Task: estimate the DFT (r2SCAN) result for neutral In on the P site in ordered Al0.25In0.75P [P-43m] (calculated in a cell of 32 atoms).
Answer: total magnetization of the cell 2 μ_B and highest spin magnetic moment among all atomic sites 0.137 μ_B

Q: What does DFT (PBE) give for a Cd atom occupying an Al lattice site in ordered Ga0.5Al0.5As0.5Sb0.5 [P3m1] (1 out of 9) (remark: doubtful)?
A: The total magnetization of the cell is 0.167 μ_B and the highest spin magnetic moment among all atomic sites is 0.012 μ_B.

Q: What does DFT (PBE) give for a Ga atom occupying a Mn lattice site in Ba2MnO3 [C2/c] (1 out of 4) (remark: not the ground state)?
A: The substitutional energy is 0.06 eV.

Task: estimate the DFT (PBEsol) result for a Fe atom occupying a W lattice site in ordered W0.5Mo0.5Te2 [P-6m2] (1 out of 4).
Answer: total magnetization of the cell 2 μ_B and highest spin magnetic moment among all atomic sites 2.019 μ_B

Q: What does PET-OMAD-S (machine-learned potential) give for Pt2Ge [I4/mmm]?
A: The Voigt–Reuss–Hill shear modulus is 53.42 GPa, the Young's modulus (Voigt–Reuss–Hill average) is 146.4 GPa, the elastic constant C11 is 254.7 GPa, the elastic constant C12 is 204.3 GPa, the elastic constant C13 is 149.9 GPa and the elastic constant C33 is 211.8 GPa.

Q: What does PET-OMat-S (machine-learned potential) give for Pb substituting for Bi in GeBi2Te4 [R-3m] (1 in 8) (remark: doubtful: it includes the strain energy of another functional's geometry)?
A: The substitutional energy is -0.24 eV.

Q: What does DFT (PBE) give for MoSiC2 [P63mc]?
A: The lowest optical-branch frequency at the BZ center (negative for an imaginary mode) is 79.42 cm⁻¹.

Task: estimate the DFT (r2SCAN) result for a WCrGe2Si2(010) slab [Amm2] (9.1 Å thick film) (remark: doubtful).
Answer: WF 4.30 eV